| Crystal | Functional | Remark | Result |
|---|---|---|---|
| CdSe(10-10) [P63mc] on BaMoO4(101) [I41/a] | r²SCAN+rVV10 | - | ideal work of separation 0.474 J/m^2; shortest nearest-neighbor distance across the interface 2.27 Å; interface dipole barrier 1.79 eV |
| K0.5Na0.5NbO3/SrTiO3 heterostructure (substrate: SrTiO3(001)) | a dielectric-dependent hybrid + SOC | - | Ev(first layer) - Ev(second layer) -0.292 eV; calculated Eg(first layer) 3.11 eV; calculated Eg(second layer) 3.45 eV |
| P4/ncc Sr3SiO5(100) on Fd-3m C(100) | r²SCAN+rVV10 | - | ideal work of separation 0.384 J/m^2; shortest nearest-neighbor distance across the interface 2.75 Å; interface dipole barrier -1.46 eV |
| CuSe2(010) [Pnnm] on BP(110) [F-43m] | r²SCAN+rVV10 | this method failed a lab check: work of separation | ideal work of separation 0.985 J/m^2 |